Computed values

Calculations on orthorhombic ZnLaCsSe3 (Cmcm) with r2SCAN+rVV10 shifted to the HSE06 gap yield a zero-frequency electronic refractive index of 2.26, an optical permittivity ε_opt of 5.12, a n(589 nm) of 2.39, a static electronic birefringence of 0.120, a 589 nm birefringence of 0.151 and an Abbe's number of 13.